| formula | space group | case | theory | remark | result |
|---|---|---|---|---|---|
| hydroxylated monoclinic HfO2(-111), with 2.3 terminal OH and 2.3 bridging OH per nm² | - | band of the O-H stretch of hydrogen-bonded OH bonded to Hf and In (one mode per cell) at the reacting site after the step O-H* + InMe3 → O-InMe2* + CH4, 1.3 nm² cell | r²SCAN+rVV10 | such values missed their lab check in r2SCAN+rVV10; noisy force constants; the product may have lower forms | harmonic wavenumber 3727 cm-1; harmonic wavenumber with D in place of H 2712 cm-1 |
| BP (F-43m) with 6.25% of the B atoms replaced by Si (2.7×10²¹ cm⁻³) | - | periodic neutral impurities, r2SCAN lattice of the undoped host, spin-orbit coupling neglected | TASK on r²SCAN geometries | not checked against measurements | Fermi level above the conduction band edge (undoped host with as many electrons in rigid bands) 0.496 eV; density of states at the Fermi level (undoped host with as many electrons in rigid bands) 8.7e+21 per eV per cm³ |
| non-crystalline In2O3 | - | In atom (bonded to 5 O at 2.09 to 2.23 Å) (the higher in coupling of 2 such), melt-quench model no. 7, without defects | r²SCAN with semicore states | such values missed their lab check, which had only other elements; a learned potential made the glass | quadrupole coupling C_Q of ¹¹⁵In 285 MHz |
| potassium tantalate | Pm-3m | cubic perovskite, [110] uniaxial-stress tensile loading, transverse and shear stresses relaxed | DFT-PBEsol | past the first instability in r2SCAN | true tensile stress (at 30% tensile strain) 56.9 GPa; true tensile stress (at 32.5% tensile strain) 58.2 GPa; true tensile stress (at 35% tensile strain) 58.9 GPa; true tensile stress (at 37.5% tensile strain) 59.0 GPa; true tensile stress (at 40% tensile strain) 58.7 GPa; true tensile stress (at 42.5% tensile strain) 58.4 GPa |
| amorphous oxide of In and Ga in the atomic ratio 1:2 | - | In atom (neighbours O at 2.09, 2.10, 2.13, 2.30 and 2.38 Å; H at 1.81 Å; nearest metal Ga at 3.00 Å; 1.81 Å from the defect) at interstitial H (charge -1; as H on metal; nearest metals In at 1.8 Å, Ga at 1.9 Å, Ga at 2.6 Å, In at 2.7 Å and Ga at 3.2 Å) | HSE06 on r²SCAN geometries | such values missed their lab check, which had only other elements; a learned potential made the glass; usually not the lowest form at this charge | quadrupole coupling C_Q of ¹¹⁵In -296 MHz; field-gradient asymmetry η 0.34 |
| Sc in place of one Cu atom 2.5 Å below the Cu(110) surface | - | - | rev-vdW-DF2 | - | height of Sc above the clean surface's top atoms -2.37 Å; displacement of Sc from the lattice site 0.10 Å; distance from Sc to the nearest Cu 2.54 Å; Bader charge of Sc 1.38 e; largest displacement of a host atom 0.17 Å |
| layer of adsorbed CH on the Al/Cu-terminated (101) facet of θ-CuAl2 | - | 1.41 nm² of surface per periodic cell | RPBE//rev-vdW-DF2 | not checked against measurements; the surface itself rearranges; may be far too high, as forms that rebuild the surface were set aside | mean formation energy per adsorbate (8.5 per nm², against CH4(g) and H2(g)) 2.02 eV; mean formation energy per adsorbate (9.2 per nm², against CH4(g) and H2(g)) 2.01 eV |
| germanium monovacancy near the interface of GeO2 with the (001) face of germanium | - | 0.1 Å deep in the a-GeO2 layer measured from interface 2, bonded to 1 Ge and 3 O | TASK | one site in one model; the defect moves or rebonds away from this site; includes a wider rearrangement of the stack; the carrier is trapped on other atoms nearby; not converged with the cell's size; the same calculation in HSE06 missed its lab check | effective correlation energy U (charge 0) 3.70 eV |
| gallium nitride | - | Ga vacancy adjacent to Cd substituting for Ga, spin-polarized, total moment 2 μB at charge state -2 and 1 μB at charge state -3 | DFT-r2SCAN | the pair isn't bound at some charges; such energies were too low in their lab check | vertical emission energy if radiative (electron capture at charge -2) 0.24 eV; vertical photoionization energy (electron release from charge -3) 1.04 eV; vertical emission energy if radiative (hole capture at charge -3) 1.32 eV; vertical photoionization energy (hole release from charge -2) 2.13 eV |
| tantalum nitride | P-62m | phosphorus trapped by the nitrogen vacancy, phosphorus with 5 Ta and 2 N in its coordination shell | RPBE on rescaled r²SCAN geometries | not checked against measurements; the small cell strains the interstitial, raising its energy | binding energy of interstitial P to the vacancy (positive if they attract, without zero-point energy) 3.73 eV; binding energy of interstitial P to the vacancy (positive if they attract, with zero-point energy from r2SCAN) 3.73 eV |
| palladium silicide | P-62m | Sn substituting for Si, lowest-energy inequivalent site, rich limits bounded by the elemental phases or spontaneous vacancy formation, competing compounds not considered | optB86b-vdW on r²SCAN geometries | not checked against measurements | solution energy (Pd-rich, Sn from bulk Sn) -1.54 eV; solution energy (Si-rich, Sn from bulk Sn) 0.48 eV |
| CuAu-I ordered InGaAs2 | - | Te substituting for As adjacent to Be substituting for Ga, In and Ga in alternate (001) planes (the real alloy is mostly random), charge 0, atom: Be with 3 As at 2.27 to 2.29 Å and 1 Te at 2.56 Å, part of the defect | r²SCAN ΔSCF | such values missed their lab check, which had only other elements; one k-point can split like atoms by about 0.3 eV; functionals differ on Be's initial-state shifts | initial-state part of the Be 1s shift (relative to Be on Ga's site at charge -1) 0.36 eV; final-state (screening) part of the Be 1s shift (relative to Be on Ga's site at charge -1) 0.07 eV |
| NbAl3 | I4/mmm | Mg on Nb's site, rich limits set by the pure elements or spontaneous vacancies, ignoring other compounds | PBEsol on r²SCAN geometries | not checked against measurements | solution energy (Nb-rich, Mg from bulk Mg) 2.61 eV; solution energy (Al-rich, Mg from bulk Mg) 0.91 eV |
| gas-phase dissociative electron attachment e⁻ + VO(OEt)3 → VO(OEt)2 + OEt⁻ | - | - | B2GP-PLYP-D3(BJ)//ωB97X-D3(BJ) | not checked against measurements | thermochemical threshold energy at 0 K 2.49 eV |
| adsorbed CH3CHOH on the rhodium (111) surface already bearing 1.9 methylcyclopentadienyl groups per square nanometer | - | 1.57 nm² of surface per periodic cell | r²SCAN+rVV10//rev-vdW-DF2 | the same calculation in rev-vdW-DF2 missed its lab check on clean surfaces; the slab's lower magnetic state isn't used; the clean surface's cell may differ in width | change in adsorption energy from the clean surface (positive if weaker) 0.17 eV |
| monolayer-H-terminated diamond(111) (one H per top C) | - | O atom (in OH; bonded to H, and to C of the surface) of reacted atomic O (turned into OH (with H from the slab, on C)), adsorbate coverage of 1.14 per nm² | r²SCAN+rVV10 | other products may be lower | bond length O-H 0.96 Å; bond length O-C (to the surface) 1.44 Å; height above the adsorbate-free surface's top heavy atom 1.5 Å |
| amorphous oxide of In and Zn in the atomic ratio 5:1 | - | H atom (neighbours In at 1.83 Å (which has 5 O), In at 2.27 Å (5 O), In at 2.40 Å (5 O); nearest O at 2.70 and 2.81 Å) at interstitial H (charge -1; as H on metal; nearest metals In at 1.8 Å, In at 2.3 Å, In at 2.4 Å, In at 3.6 Å and In at 3.7 Å) | HSE06 on r²SCAN geometries | such values missed their lab check, which had only other elements; a learned potential made the glass; usually not the lowest form at this charge; includes a lasting rearrangement of the glass | quadrupole coupling C_Q of ²H 0.047 MHz; field-gradient asymmetry η 0.46 |
| unmodified aluminum (111) | - | ordered monolayer of the phosphonic acid C11H26NO3P (R-PO(OH)2 → RPO3H* + ½ H2, R = 11-aminoundecyl), grafting density 4.84 molecules/nm², 1 per simulation cell | rev-vdW-DF2 | this kind of calculation missed its lab check | monolayer thickness (from the uncoated surface's top atom to the molecules', not counting H) 15.6 Å |
| gas-phase HfCl3(hmds) → HfCl3 + hmds | - | hmds: bis(trimethylsilyl)amido | r²SCAN-D4//ωB97X-D3(BJ) | not checked against measurements | bond dissociation energy at 0 K 4.79 eV |
| amorphous In-Ga oxide (In:Ga = 1:5) | - | O atom (bonded to 3 Ga; 2.55 Å from the defect) at interstitial H (charge +1; as a hydroxyl; nearest metals Ga at 2.4 Å, Ga at 2.5 Å, Ga at 2.6 Å, Ga at 3.0 Å and Ga at 3.4 Å) | HSE06 on r²SCAN geometries | such values missed their lab check; a learned potential made the glass | quadrupole coupling C_Q of ¹⁷O 3.90 MHz |
| non-crystalline In–Ga–Zn oxide with [In]:[Ga]:[Zn] = 1:2:1 | - | Zn atom (bonded to 4 O at 1.90 to 2.04 Å), melt-quench model no. 6, without defects | r²SCAN with semicore states | such values missed their lab check; a learned potential made the glass | quadrupole coupling C_Q of ⁶⁷Zn 25.6 MHz |
| amorphous oxide of In and Zn in the atomic ratio 1:5 | - | O atom (bonded to 3 Zn; 3.67 Å from the defect) at interstitial H (charge +1; as a hydroxyl; nearest metals In at 2.5 Å, Zn at 2.5 Å, Zn at 2.6 Å, Zn at 2.8 Å and Zn at 2.8 Å) | DFT-r2SCAN | not checked against measurements; a learned potential made the glass; includes a lasting rearrangement of the glass; without the cell's charged background, about 0.2 eV higher per unit of positive charge; with the core hole its sign may differ | initial-state O 1s binding-energy shift (relative to its element's mean in the defect-free film) -0.18 eV; initial-state O 1s binding-energy shift (relative to the same atom without the defect) 0.30 eV |
| hexafluorobutadiene adsorbed on Si0.5Ge0.5(100), with OH on each dimer's Si and H on its Ge, on alternate sides of the row | - | coverage 0.82 per nm², reacted: 1 of its C on 1 Ge, 1 of its C on 1 Si, inserted into a surface bond, and in the surface 1 Ge-Si bond opened | r²SCAN+rVV10 | not checked against measurements; one random arrangement of the alloy; other products may be lower | reactive adsorption energy from the gas (negative if exothermic) -1.41 eV |
| gaseous GaH3(PH3) | - | name: trihydrido(phosphine)gallium | binary-encounter-Bethe (BEB) theory on G0W0 levels//ωB97X-D3(BJ) | not checked against measurements | electron-impact ionization rate coefficient (Maxwellian electrons, kT = 2 eV) 2.9e-16 m³/s; electron-impact ionization rate coefficient (Maxwellian electrons, kT = 3 eV) 2.4e-15 m³/s; electron-impact ionization rate coefficient (Maxwellian electrons, kT = 5 eV) 1.5e-14 m³/s; electron-impact ionization rate coefficient (Maxwellian electrons, kT = 10 eV) 7.3e-14 m³/s |